Simulation summary

* rock salt SYb: r2SCAN0 TO phonon frequency at Γ 193 cm^-1 [experiment: zone-centre TO phonon 203 cm⁻¹ (77 K, IR)]
* zinc blende BP (space group F4̄3m): PET-OMat, harmonic, on a structure that the potential relaxed and DFT didn't TO phonon frequency at Γ 799 cm^-1 [experiment: zone-centre TO phonon 799 cm⁻¹ (zincblende)]
* zircon-type LuO₄V: HSEsol (remark: the highest polar mode's) TO phonon frequency at Γ 851 cm^-1
* γ-BrCu (space group F4̄3m): revPBE+D3 TO phonon frequency at Γ 148 cm^-1 [experiment: zone-centre TO phonon 128 cm⁻¹ (zincblende, k = 0)]
* rock-salt AgBr (space group Fm-3m): DFT-PBEsol TO phonon frequency at Γ 86.5 cm^-1 [experiment: zone-centre TO phonon 79.6 cm⁻¹ (table mostly at 300 K)]
* rock salt IRb (space group Fm3̄m): PBE0 TO phonon frequency at Γ 67.5 cm^-1 [experiment: zone-centre TO phonon 74.3 cm⁻¹ (table mostly at 300 K)]
* rock salt EuSe: AM05 TO phonon frequency at Γ 147 cm^-1 [experiment: zone-centre TO phonon 127.8 cm⁻¹ (cubic, 300 K, IR measurement)]
* zinc blende CdTe: vdW-DF2 TO phonon frequency at Γ 119 cm^-1 [experiment: zone-centre TO phonon 144 cm⁻¹ (zincblende)]